crystal; space group; system; method; remark; smallest-magnitude principal value of the ¹⁷⁷Hf hyperfine tensor [MHz]; hafnium-177 hyperfine interaction tensor eigenvalue with the middle absolute value [MHz]; ¹⁷⁷Hf HFC principal value Aii (greatest in magnitude) [MHz]
HfSiO4; I41/amd; B on Si's site next to a vacancy of O, charge 0, spin 1/2, about Cs symmetry, nucleus: Hf with 7 O at 2.10 to 2.29 Å, 3.61 Å from the atom with the most spin; HSE06; "hardly checked against measurements for such a metal; the orbital term is left out, and may be large; the isotropic part lacks core polarization"; 56.1; 65.0; 87.8
monoclinic hafnium(IV) oxide; -; pair made of a tungsten substitutional on hafnium and a tin substitutional on hafnium, charge -2, spin 1, about C1 symmetry, nucleus: Hf with 7 O at 2.06 to 2.26 Å, 3.39 Å from the atom with the most spin; HSE06; "hardly checked against measurements for such a metal; the isotropic part lacks core polarization"; 6.39; 6.86; 7.22